Calculations on the (110) face of Cd₃Se₂Te (Cmc2₁) (4.3 Å film) with HSE06@PBE yield an EA of 3.40 eV. Calculations on the (110) face of AlN (F4̄3m) (7.7 Å film) with PBEsol yield an EA of 3.21 eV. In experiments on AlN (phase not stated), the electron affinity is 1.9 eV (clean surface, approximate). Calculations on the (112̄0) face of LaYO₃ (P3m1) (5.7 Å film) with PBE yield an EA of 1.43 eV. Calculations on the (110) face of chalcopyrite MgSnAs₂ (10.8 Å film) with rSCAN yield an EA of 4.40 eV. With PBEsol, we obtain for the (112̄0) face of TiSiC₂ (R3m) (9.6 Å film) an EA of 3.54 eV. With r2SCAN, we obtain for the (010) surface of Ge2Sc2SeTe4 (Cm) (5.8 Å film) an EA of 3.65 eV. With PBE0@PBE, we obtain for the (100) face of HInO₂ (Pmn2₁) (4.9 Å film) an EA of 3.75 eV. With LDA, we obtain for a two-dimensional (2D) nanosheet of Sb₂Te₃ (R3̄m) (1 layer) an EA of 4.44 eV.